First-principles data

| Compound | Symmetry | Functional | Remark | E_f [eV/atom] |
|---|---|---|---|---|
| rhombohedral CaMgSe2 | R-3m | vdW-DF-C09 | - | -1.77 |
| TaNbMoPd | F-43m | r2SCAN meta-GGA | - | -0.09 |
| cubic Mg4Te3O | P-43m | r2SCAN meta-GGA | - | -1.31 |
| Cs6B2SO5 | Pm | DFT (PBEsol) | - | -1.80 |
| tetragonal Lu3ScZn2In2 | I4mm | PET-OMAD-S (machine-learned potential) | - | -0.43 |
| Ag2HgSnS2TeSe | Cm | HSE06 hybrid DFT | - | -0.29 |
| Fe2Ni3 | I4/mmm | AM05 | doubtful: it includes the strain energy of another functional's geometry | -0.04 |
| orthorhombic BeCa2O3 | Imm2 | DFT-LDA | doubtful: it includes the strain energy of another functional's geometry | -3.01 |
| cubic Nb2MoPt | Fm-3m | DFT (PBEsol) | - | -0.22 |
| rhombohedral In3GaAlN5 | R3m | PET-OMat-S (machine-learned potential) | - | -0.28 |
| tetragonal Pt2CuAl | P4/mmm | SevenNet-l3i5 (machine-learned potential) | - | -0.72 |
| trigonal Sn3SSe3Te2 | P3m1 | r2SCAN meta-GGA | doubtful: it includes the strain energy of another functional's geometry | -0.29 |
| trigonal BaCa2S3 | P-3m1 | vdW-DF-cx | doubtful: it includes the strain energy of another functional's geometry | -2.39 |
| orthorhombic CaYIr2Ga | Imm2 | r2SCAN meta-GGA | - | -0.79 |
| monoclinic Y5InN6 | P2/m | PET-MAD-S 1.6 (machine-learned potential) | - | -1.67 |
| rhombohedral Ga4P3Sb | R3m | DFT-LDA | doubtful: it includes the strain energy of another functional's geometry | -0.27 |
| tetragonal NbRh3Ge2 | P4/mmm | SevenNet-0 (machine-learned potential) | - | -0.46 |
| orthorhombic Ta2TiC3 | Immm | HSE06 hybrid DFT | doubtful: it includes the strain energy of another functional's geometry | -0.89 |
| orthorhombic ZnGaNO | Pca2_1 | DFT (PBEsol) | - | -1.03 |
| trigonal HfZrTiO6 | P3m1 | SevenNet-0 (machine-learned potential) | doubtful: it includes the strain energy of another functional's geometry | -3.07 |
| trigonal InGa5As6 | P3m1 | HSE06 hybrid DFT | - | -0.43 |
| tetragonal FePt2Cd | P4/mmm | r2SCAN meta-GGA | - | -0.37 |
| orthorhombic Ag10SiGe | Imm2 | HSE06 hybrid DFT | - | 0.11 |
| CaNiSi2 | R3m | SevenNet-0 (machine-learned potential) | - | -0.59 |